Computed values

At the r2SCAN+rVV10 level, the reaction Hf(MeCp)2Me(OMe) → C14H19HfO* + H* (by C-H scission; Hf(MeCp)2Me(OMe) = methoxo(methyl)bis(methylcyclopentadienyl)hafnium) at a full inhibitor layer of bis(dimethylamino)dimethylsilane (bound by SiMe2(NMe2)2 → SiC6H17N2* + ½ H2; 1.9 per nm²) on bare Ru(0001) (1.57 nm² cell) (remark: the inhibitors move aside, over an unknown barrier) shows a reacting C-H distance at the transition state of 1.52 angstrom, a reacting H-Ru distance at the transition state of 2.10 angstrom and a reacting C-Ru distance at the transition state of 2.34 angstrom.
According to DD-PBE0 on HSE06 geometries, a gallium vacancy defect next to a substitutional hafnium impurity at the indium site in IGZO in P2/m (Ga and Zn ordered in rows, charge -1, spin 1/2, on the In site with 6 O at a mean 2.19 Å, about C1 symmetry, nucleus: Zn with 4 O at 1.95 to 2.00 Å, 1.96 Å from the atom with the most spin, the lower in isotropic coupling's size of 2 such) (remark: the isotropic part lacks core polarization) has an a_iso(⁶⁷Zn) of -17.7 MHz and an axial hyperfine parameter b(⁶⁷Zn) (where A∥ = a + 2b) of -1.87 MHz.
According to ωB97M-V/SMD//B3LYP-D4 with no outer waters, Hg(C₃H₄N₂)(OH)(H₂O)⁺ (aq) (T-shaped, singlet, ligand bound by 1 ring N, protonated at ring N; ligand, in any protonation state: imidazole) has a HOMO level of -9.696 eV, a LUMO energy level (E_LUMO, potentially a diffuse state) of 0.397 eV, an implicit solvation energy of -293.5 kJ/mol and an electric dipole moment with respect to the center of mass of 11.69 D.
According to RPBE//r2SCAN+rVV10, the reaction O(g) → O(surface) on initially unpassivated copper (100) surface with oxygen adsorbed to an areal density of 23.7 atoms/nm² (1.01 nm² cell) (remark: r2SCAN+rVV10 missed its lab check; a rebuilt layer, which a real surface needn't reach; its electronic state is in doubt; r2SCAN+rVV10's magnetism here may be an artefact) has an integral reaction energy at this coverage, averaged from zero coverage of -3.80 eV.